Within PBEsol, ordered Ga0.25Al0.75P0.75As0.25 [#156] is found to have a theoretical smallest direct gap of 1.455 eV.
A (11-20)-oriented surface of ordered Cd0.4Zn0.6S0.4Se0.6 [#160] (4.0 Å film) was studied in HSE06, where its theoretical smallest direct gap equals 3.235 eV.
MoSeTe [Pnnm] was studied in HSEsol, where its theoretical smallest direct gap equals 1.349 eV.
Within HISS+SOC, an atomically thin sheet of InSb3S6 [#11] (1 layer) is found to have a theoretical smallest direct gap of 2.157 eV.
The (110) surface of RbHgF2Br [P21/m] (3.9 Å film) was studied in GW (G0W0@r²SCAN), where its theoretical smallest direct gap equals 7.220 eV.
Within HSE06, a (110)-oriented surface of RbAuSeS2 [#15] (10.9 Å film) is found to have a theoretical smallest direct gap of 2.722 eV.
Within r²SCAN+SOC, a sheet of In2TeS [R3m] (2 layers) is found to have a theoretical smallest direct gap of 0.629 eV.
The (100) surface of LiO3 [Imm2] (5.4 Å film) was studied in HSE06, where its theoretical smallest direct gap equals 1.732 eV.
Within HSE06, a (110)-oriented surface of ordered AgTe0.5S0.5 [#36] (4.1 Å film) is found to have a theoretical smallest direct gap of 2.645 eV.
Within HSE06, a (110)-oriented surface of Fr2TeS2 [#36] (6.4 Å film) is found to have a theoretical smallest direct gap of 2.674 eV.
The (100) surface of TlIO4 [I41/a] (8.8 Å film) was studied in HISS, where its theoretical smallest direct gap equals 4.300 eV.
The (010) surface of Ag4SiSe4 [Cm] (13.2 Å film) was studied in r2SCAN (remark: doubtful: the gap is so narrow that the bands may be crossed or inverted), where its theoretical smallest direct gap equals 0.283 eV.